WC run on FeB₄ (iron tetraboride) [Pnnm, No. 58], +3% [010] uniaxial strain finished: N(E) within ~0.2 eV of E_F = 0.340 states/eV per atom
DFT-LDA run on cubic BaO₃V finished: N(E) within ~0.2 eV of E_F = 0.355 states/eV per atom, spin polarization around the Fermi energy = 7.99 %, maximum site-projected spin moment = 0.209 Bohr magnetons